wurtzite-phase AlN(0001) layer between two aluminum (111) contacts held at the same potential, 12-cation-layer film, fcc Al electrodes strained to the film's lattice, monodomain, sharp interfaces by TASK on r2SCAN+rVV10 geometries (remark: the same calculation in r2SCAN+rVV10 missed its lab check; an electrode reconstructed; includes any change in the interface's bonding) -> change in electron barrier height on polarisation reversal (pointing away from the electrode minus towards it) -0.17 eV
clean AlN(10-10), reaction Si2H6(g) → SiH3* + SiH3* (dissociative adsorption; SiH3 goes to the N atom and SiH3 to the Al atom) at two bonded surface atoms (bare Al and bare N), 1.23 nm² cell by r2SCAN+rVV10 (remark: other bonds change too; charges from the smooth valence density) -> Bader net charge of the atoms supplied by the gas, at the transition state -0.05 e
SiC (space group #186), Fe_Si at the Si core of the basal-plane 90° Shockley partial dislocation, 4H polytype, Burgers vector 1/3⟨1-100⟩, line along ⟨11-20⟩, glide plane (0001), core structure: glide set, with the double-period reconstruction, one defect per 12.3 Å of line by HSE06 on r2SCAN geometries (remark: the same calculation in r2SCAN missed its lab check in Si) -> dislocation binding energy for a Fermi level 0.6 eV above the valence band maximum, positive if attractive 2.44 eV, dislocation binding energy for a Fermi level 2.91 eV above the valence band maximum, positive if attractive 1.20 eV
hydroxylated α-Al₂O₃(0001) surface with 15.3 nm⁻² of bridging OH, reaction O-H* + As(NMe2)3 → O-As(NMe2)2* + HNMe2 (first ligand exchange), in-plane supercell area of 1.37 nm² by r2SCAN+rVV10 (remark: so low a frequency is only rough) -> TS imaginary frequency (lower bound) 38 cm^-1
bare InAs(110), Mo atom (in ClMoO2; bonded to 2 O and Cl, and to As of the surface) of the adsorbed product of the step MoO2Cl2 → MoO2Cl* + Cl*, coverage 0.64 per nm² by r2SCAN on r2SCAN+rVV10 geometries (remark: the product may have lower forms) -> ground-state Bader charge of Mo 2.11 e
reaction Rh(cod)(Cp)* → Rh(Cp)* + cod* on Rh(211) precovered with 7.9 O per nm², 1.78 nm² cell, cod: 1,5-cyclooctadiene by harmonic transition-state theory on optB88-vdW//rev-vdW-DF2 (remark: the same calculation in rev-vdW-DF2 missed its lab check on clean surfaces' barriers; DFT didn't follow the whole path; may be too fast, as any rise to the separated fragments isn't counted) -> log10 of the reactive uptake coefficient at 300 °C, excluding site blocking by the layer -1.0
RhSi (space group #62), vacancy-assisted Ga migration, substitutional on the Si site, paired with a Si vacancy, b < a < c setting, chemical potentials limited by the elemental phases or spontaneous vacancy formation, competing compounds neglected by RPBE on r2SCAN geometries (remark: the same calculation in r2SCAN missed its lab check; diffusion in real samples may be far faster) -> Q with thermal equilibrium vacancies (Rh-rich limit) 1.97 eV, Q with thermal equilibrium vacancies (Si-rich limit) 3.55 eV
monoclinic ZrO₂ (space group #14), Si–Ta complex (Si_Zr–Ta_Zr), charge 0, spin 1/2, about C1 symmetry, nucleus: Ta with 7 O at 1.95 to 2.27 Å, part of the defect, 3.74 Å from the atom with the most spin by r2SCAN on HSE06 geometries (remark: transition-metal guests' couplings missed their lab check; this charge is never the stable one; the isotropic part lacks core polarization; in a test radical the isotropic part was over 25% off the all-electron value) -> axial component b of the ¹⁸¹Ta hyperfine tensor (A∥ = A_iso + 2b) -1.04 MHz
monoclinic HfO2 (space group P21/c), Ca on Hf's site next to interstitial F, charge -3 by r2SCAN -> average Bader charge of 2 O atoms 3.1 Å from the defect center -1.35 e, QTAIM charge of a single Hf atom 3.2 Å away from the defect centre 2.66 e, average Bader charge of 2 O atoms 3.3 Å from the defect center -1.33 e, average Bader charge of 2 O atoms 3.6 Å from the defect center -1.35 e, QTAIM charge of a single O atom 4.0 Å away from the defect centre -1.27 e
In₂O₃ (amorphous), In atom (bonded to 6 O at 2.04 to 2.41 Å), quenched structure 5, no defects by r2SCAN with semicore states (remark: such values missed their lab check, which had only other elements; a learned potential made the glass) -> nuclear quadrupole interaction constant C_Q(¹¹⁵In) -278 MHz
the reaction Cu(dmap)2* → Cu(CH3N(CH3)CH2CH(CH2)O)(dmap)* + H* on Al-terminated θ-CuAl2(001) precovered with 5.5 C2H5 per nm², 1.83 nm² cell, dmap: 1-dimethylamino-2-propoxide by r2SCAN+rVV10//rev-vdW-DF2 (remark: the same calculation in rev-vdW-DF2 missed its lab check on clean surfaces' barriers; the surface itself rearranges; the layer rearranges into a higher form than its reference, and a lower one may exist; an adsorbed state may be short-lived; it may split as it lands) -> barrier height from the adsorbed reactant to the transition state 1.85 eV
HfZrO4 (space group Cmmm), interstitial Co by r2SCAN with HSE06 band edges (remark: a lower state may be missing) -> zero-phonon line (ZPL) for hole capture at q = +1 2.86 eV, structural relaxation energy after a defect of charge +1 captures a hole 1.01 eV, mean phonon energy ħω for hole capture at q = +1 60 meV, lower bound to the Huang-Rhys S factor for hole capture at a centre in charge state +1 16.7, ΔE_b (classical, nonradiative hole capture, q = +1) 0.85 eV, FWHM at 300 K of the luminescence from hole capture by a centre of charge +1 0.64 eV